First-principles data

Within r2SCAN+rVV10, La7SnCl12 (R-3) is found to have a Bader volume averaged over La sites of 23.1 Å³, a Bader volume averaged over Sn sites of 41.3 Å³ and a Bader volume averaged over Cl sites of 31.5 Å³. Sr3Al2As4 (C2/c) was studied in r2SCAN+rVV10, where its Bader volume averaged over Sr sites equals 20.2 Å³, its Bader volume averaged over Al sites equals 7.7 Å³ and its Bader volume averaged over As sites equals 40.9 Å³. Within r2SCAN, CaPd6In (P-6m2) is found to have a Bader volume averaged over Ca sites of 11.2 Å³, a Bader volume averaged over Pd sites of 17.6 Å³ and a Bader volume averaged over In sites of 15.3 Å³. K4NiO4 (P42/nmc) was studied in r2SCAN+U, where its Bader volume averaged over K sites equals 19.4 Å³, its Bader volume averaged over Ni sites equals 8.7 Å³ and its Bader volume averaged over O sites equals 18.1 Å³. Rb2Au2PaTe4 (C2/m) was studied in r2SCAN+rVV10, where its Bader volume averaged over Rb sites equals 29.0 Å³, its Bader volume averaged over Au sites equals 28.9 Å³, its Bader volume averaged over Pa sites equals 22.2 Å³ and its Bader volume averaged over Te sites equals 42.9 Å³. Within r2SCAN, Sc6SbAs2Se3 (C2/m) is found to have a Bader volume averaged over Sc sites of 11.5 Å³, a Bader volume averaged over Sb sites of 35.0 Å³, a Bader volume averaged over As sites of 30.4 Å³ and a Bader volume averaged over Se sites of 30.3 Å³. MgZnTe2 (Cm) was studied in r2SCAN+rVV10, where its Bader volume averaged over Mg sites equals 7.4 Å³, its Bader volume averaged over Zn sites equals 17.1 Å³ and its Bader volume averaged over Te sites equals 49.1 Å³. Within r2SCAN+U, La3Al2TiO9 (C2/m) is found to have a Bader volume averaged over La sites of 17.2 Å³, a Bader volume averaged over Al sites of 3.0 Å³, a Bader volume averaged over Ti sites of 7.2 Å³ and a Bader volume averaged over O sites of 11.7 Å³.